First-principles data

With r²SCAN + Landauer transport, we obtain for the Σ33 (554)[1-10] symmetric tilt grain boundary in fcc Al (remark: this method missed its lab check) a resistance-area product of 0.297 fΩ m², an average electron reflection coefficient of 29.3 % and a Landauer G/A of 0.9859 ×10¹⁵ S/m². With ωB97M-V/SMD//B3LYP-D4, we obtain for the first transition state for cleavage of the Ge–Si bond in the SiGe cluster model GeH(SiH₃)F-SiH₃ by HF₂⁻ in aqueous solution (3 further explicit waters, etchant at 1 mol/L, associative path; at this point: Ge-F forms) a WBI(Ge–Si_leaving) of 0.97, an intrinsic atomic orbital (IAO) charge on the Ge center of 0.54 e and a charge of the departing Si atom in the intrinsic atomic orbital basis of 0.44 e. With ωB97M-V//ωB97X-D3(BJ), we obtain for gaseous SiMe(NH2) (name: amido(methyl)silicon) a lowest-energy spin multiplicity of 1. Calculations on the reaction O-H* + MoO2Br2 → O-MoO2Br* + HBr at a full inhibitor layer of bis(dimethylamino)dimethylsilane (bound by SiMe2(NMe2)2 + H* → SiC4H12N* + C2H7N; 2.1 per nm²) on amorphous SiO₂ with 4.1 OH/nm² (1.45 nm² cell) with optB88-vdW//r²SCAN+rVV10 (remark: not checked against measurements; one patch of a glass that a learned potential made; the slab has a lower form) yield a ΔE_rxn (separated reactants → adsorbed products) of -0.19 eV and a reaction energy from the separated reactants to the separated products of -0.10 eV. With r²SCAN on r²SCAN+rVV10 geometries, we obtain for a Hf atom (bonded to 4 I, and to 3 O of the surface) of intact adsorbed HfI4 on amorphous Al2O3 with 7.2 OH per nm² (coverage 0.90 per nm²) (remark: one small patch, and a learned potential made the glass; the surface is metastable, as it has a lower form; a bond of the surface opens) a Hf Bader charge (ground state) of 2.29 e, a net Bader charge of the core-ionized hafnium atom, core-hole charge included of 2.10 e and a Bader electron gain ΔN of the adsorbate in response to core ionization (overestimates the transferred charge) of 0.30. Calculations on MoO2I adsorbed on Mo(110) precovered with 10.7 O per nm² (1.12 nm² cell) with rev-vdW-DF2 (remark: the layer rearranges into a higher form than its reference, and a lower one may exist; the layer has a lower arrangement that the search missed) yield a shortest bond from adsorbate Mo to surface Mo of 2.55 Å, a shortest I–Mo bond length between adsorbate and surface of 2.97 Å, a shortest O–Mo bond length between adsorbate and surface of 2.08 Å, an adsorbate Mo–I bond length of 2.67 Å and a longest molybdenum-oxygen bond length in the adsorbate of 2.07 Å. With LAK on r²SCAN geometries, we obtain for an O atom (bonded to 2 In and 1 Ga; 3.54 Å from the defect) at interstitial H (charge -1; as a hydroxyl; nearest metals Ga at 2.5 Å, Zn at 2.5 Å, Ga at 2.9 Å, Zn at 2.9 Å and Zn at 3.2 Å) in a-InGaZnO₄ at a low density of 4.75 g/cm³ (remark: such values missed their lab check; a learned potential made the glass; metals trap two of the electrons, and in HSE06 such forms are almost never as stable as charge +1; includes a lasting rearrangement of the glass) a ¹⁷O NMR quadrupolar coupling parameter C_Q of 4.39 MHz. Calculations on In substituting for Al at a c-type threading screw dislocation (TSD) in Al1 N1 (P6₃mc) (Burgers vector [0001], line along [0001], lowest core structure found, one defect per 10.0 Å of line) with HSE06 on r²SCAN geometries (remark: not checked against measurements) yield an equilibrium charge state q at the dislocation core for EF = E_VBM + Eg/2 of 0.00 e, a lowest-formation-energy charge state in the bulk crystal, EF at midgap of 0.00 e and a charge transition level ε(0/-2) at the dislocation core, relative to the bulk VBM of 3.61 eV. Calculations on pseudomorphic Pd on bare θ-TaN(0001), ending in Ta (3 monolayers) with r²SCAN+rVV10 (remark: the slab's magnetism may be an artefact) yield an electronic work function (EWF) of 5.15 eV, a nearest-neighbour distance between first-layer atoms and substrate Ta atoms of 2.71 Å, an average Bader charge of the first-layer atoms of -0.45 e, an absolute value of the Hirshfeld-projected spin moment per atom, top layer of 0.30 μ_B and a top-layer d-band center, εd − EF of -1.53 eV. With HSE06, we obtain for interstitial Hf in diamond cubic Si (Fd-3m) (in its lowest form at each charge) (remark: the spin is unsure) a (+2/+1) charge transition level above the VBM at -1.5% hydrostatic volume change of 0.319 eV, a (+2/+1) charge transition level above the VBM at +1.5% hydrostatic volume change of 0.362 eV, a charge transition level ε(+2/+1) relative to the VBM at -2% biaxial strain in the (001) plane, most favorable defect orientation of 0.240 eV, a charge transition level ε(+2/+1) relative to the VBM at +2% biaxial strain in the (001) plane, most favorable defect orientation of 0.234 eV, a (+2/+1) charge transition level above the VBM at -1% strain under uniaxial stress along [110], most favorable defect orientation of 0.264 eV and a (+2/+1) charge transition level above the VBM at +1% strain under uniaxial stress along [110], most favorable defect orientation of 0.318 eV. Calculations on [Cd(C₃H₂O₄)(H₂O)₆] in water (distorted capped trigonal prismatic, singlet, ligand bound by 1 carboxyl O; ligand, in any protonation state: malonate) with ωB97M-V/SMD//B3LYP-D4 with no outer waters yield a net atomic charge of cadmium from intrinsic atomic orbitals of 1.59 e, an intrinsic atomic orbital charge on the malonate ligand of -1.66 e, an average IAO charge per water ligand of 0.01 e and a highest IAO charge on any H atom of 0.430 e. Calculations on a surface Ru atom (bonded to H and 9 Ru, and to C of the adsorbate; level with the adsorbate-free surface's top heavy atom) beside reacted 3-hexyne (turned into C6H11 (with H from the slab, on H and Ru)) on Ru(0001) with 1 ML of H in fcc sites (coverage 0.99 per nm²) with r²SCAN+rVV10 (remark: other products may be lower) yield a r(Ru-H) of 1.82 Å, a smallest bond length d(Ru–Ru) of 2.61 Å, a maximum bond distance r_max(Ru–Ru) of 2.76 Å and a d(Ru–C_ads) of 2.17 Å. With rev-vdW-DF2, we obtain for the reaction Ni(iPr-dad)2* → Ni(iPr-dad)* + iPr-dad* on Ni/Si-terminated NiSi(111) (iPr-dad: 1,4-diisopropyl-1,4-diazabutadiene) (remark: this method puts whole depositions too far uphill; the surface itself rearranges) a reaction energy for separately adsorbed reactants and products of -4.27 eV. With ωB97M-V//ωB97X-D3(BJ), we obtain for the gas-phase dissociative ionization e⁻ + Hf(CH2tBu)Cl3 → HfCl3 + CH2tBu⁺ (rearranged) + 2 e⁻ (remark: not checked against measurements) an Eth (thermochemical, 0 K) of 9.68 eV. Calculations on zirconium at the silicon position (ZrSi) in beta-SiC (neutral, 1e20 defects/cm³) with r²SCAN + T-matrix and Boltzmann transport (remark: this method missed its lab check; may not be converged in the phonon mesh) yield a thermal conductivity (lattice part, 200 K) of 284 W m-1 K-1, a thermal conductivity (lattice part, 400 K) of 168 W m-1 K-1 and a thermal conductivity (lattice part, 600 K) of 121 W m-1 K-1. Calculations on a boron–vacancy defect pair (BGe–VSi) in zincblende Si₀.₅Ge₀.₅ (an ordered alloy, charge 0, spin 1/2, about Cs symmetry) with DD-PBE0 on HSE06 geometries yield an integrated spin density summed over all B sites of 0.00 electrons, an integrated spin density summed over all Ge sites of 0.68 electrons and an integrated spin density summed over all Si sites of 0.32 electrons.